First-principles data

germanium dibromide (P-3m1) | r2SCAN+D4 | formation energy: -0.55 eV per atom
rubidium germanium bromide (R-3) | r2SCAN+rVV10 | formation energy: -1.13 eV per atom
La3MgSb2 (P-4m2) | r2SCAN meta-GGA | largest atomic moment: 0.28 μB | magnetisation: 0.10 T | size of the spin polarisation at Fermi level: 22 %
Hf2BiP (P6_3/mmc) | phonons alone in PBEsol, at 300 K | mean free path of electrons at 300 K: 17.3 nm
SrMgH2F2 (Cmc21), start: r²SCAN | G0W0 from r2SCAN | least direct gap by G0W0 from r2SCAN: 6.66 eV | excess of the least direct gap over the band gap by G0W0 from r2SCAN: 0.00 eV
K2AgAsBr6 (Fm-3m) | r2SCAN+rVV10 | net magnetic moment: 0.00 μB per atom
KAg3O2 (Fd-3m) | r2SCAN meta-GGA | density: 6.51 g/cm³ | energy above competing phases: 117 meV/atom | cohesive energy: 2.93 eV/atom
BaHfN2 (P4/nmm) | HSE06 hybrid DFT | volume: 17.9 Å³ per atom
(HF)3(NF3) (P1) | HSE06 hybrid DFT | calculated band gap: 9.25 eV
LaFe3O6 (C2/m) | r2SCAN+U | volume: 13.3 Å³ per atom
Ga4Al6Sn (I4/mmm) | r2SCAN meta-GGA | volume: 17.8 Å³ per atom
Ni2VS4 (I-42m) | DFT (PBEsol) | density: 3.66 g/cm³ | states at Fermi level: 0.53 per eV per atom